DFT results

Formula, Space group, Case, Method, Remark, Result
AgCsH2I4, I422, -, HSE06, -, calculated minimum direct band gap 1.920 eV
InGaBAlP4, Pm, -, LAK, doubtful: it includes the strain energy of another functional's geometry, formation enthalpy -0.31 eV per atom
Ni2LiSb, Fm-3m, -, HSE06, -, lowest ω_opt(Γ) (< 0 if imaginary) 138.1 cm⁻¹
BiNaO2, C2/c, -, LDA, -, calculated band-gap energy 0.70 eV
Sc3La2P4As, Imm2, (010) plane strained biaxially by +0.8%, PBEsol, -, mean atomic volume 22.3 A^3/atom
Co3CuN, Pm-3m, -, SOGGA11, -, DOS near EF (about ±0.2 eV) 1.368 states/eV per atom; spin polarization near the Fermi level -67.44 %; G_Hill 99.38 GPa; Hill-averaged Young's modulus 256.6 GPa; C11 375.1 GPa; C12 119.4 GPa
TaNa3Se3S, Cm, -, HISS, -, effective mass of electrons 0.97 m0
AlBN2, Pmc21, -3.6% biaxial strain in the (100) plane, RS-DDH, -, calculated band-gap energy 6.25 eV
Mn4S3Se, Cm, on the lattice of Cd4S3Se, TASK, -, maximum site-projected spin moment 4.625 μB
V3C4, Immm, -, PBEsol, -, lowest ω_opt(Γ) (< 0 if imaginary) -214.2 cm⁻¹
GaRe5, Cmmm, -, r²SCAN, without LO-TO splitting, highest-frequency Γ mode without LO–TO splitting 216 cm⁻¹
Ru6Nb4YLa, I4/mmm, -, HSE06, -, DOS near EF (about ±0.4 eV) 0.442 states/eV per atom; G_Hill 72.61 GPa; Hill-averaged Young's modulus 191.6 GPa; highest zone-center phonon frequency of the computed cell 288.5 cm⁻¹; excess enthalpy over a mechanical mixture of P4/mmm YNb2Ru3 and P4/mmm LaNb2Ru3 15.59 meV/atom; νH 0.319